crystal, symmetry, functional, result
tetragonal LiAgAl2Te4, I-4, r²SCAN+rVV10, enthalpy of formation -0.6 eV atom⁻¹
(001)-oriented tetragonal Na4Ag2O surface, P4/nmm, DFT (r2SCAN), WF 2.3 eV